DFT results

Task: estimate the r2SCAN result for rhombohedral Sr2ZnPtO6 (space group #148).
Answer: average second-order on-site IFC of Sr atoms 89 N/m, average second-order on-site IFC of Zn atoms 126 N/m, average second-order on-site IFC of Pt atoms 692 N/m and average second-order on-site IFC of O atoms 156 N/m

Q: What does r2SCAN give for tetragonal Cu2GaBSe4 (space group #82) (at T = 600 K)?
A: The ω at 50% κ_ph accumulation is 37 cm^-1 and the ω at 90% κ_ph accumulation is 71 cm^-1.

Q: What does HSE06 + SOC give for electrons in the conduction band of monoclinic Ba2SnSbP (space group #11)?
A: The thermoelectric power (TEP) at 900 K with doping of 1e+18 per cubic centimetre is -125 μV K⁻¹, the thermoelectric power (TEP) at 900 K with doping of 1e+19 per cubic centimetre is -162 μV K⁻¹ and the thermoelectric power (TEP) at 900 K with doping of 1e+20 per cubic centimetre is -133 μV K⁻¹.

Task: estimate the r2SCAN+U+rVV10 result for chalcophanite (ZnMn3O7·3H2O).
Answer: rms displacement of Zn along c at 298 K 0.096 Å, root-mean-square displacement of zinc perpendicular to the c axis at 298 K 0.083 Å, rms displacement of Mn along c at 298 K 0.081 Å, root-mean-square displacement of manganese perpendicular to the c axis at 298 K 0.054 Å, rms displacement of O along c at 298 K 0.095 Å and root-mean-square displacement of oxygen perpendicular to the c axis at 298 K 0.085 Å